First-principles data

| compound | case | theory | remark | Rice-Wang ΔW_sep per solute, no solute migration to a better surface site after cleavage (< 0 embrittling) [eV] | change in ideal work of separation per area, solute remaining where cleavage leaves it [J/m^2] |
|---|---|---|---|---|---|
| Al segregated at the Σ9 (114)[1-10] symmetric tilt grain boundary in bcc Mo | one impurity atom per 0.84 nm² | r2SCAN meta-GGA | only its sign was checked against measurements | -0.69 | -0.13 |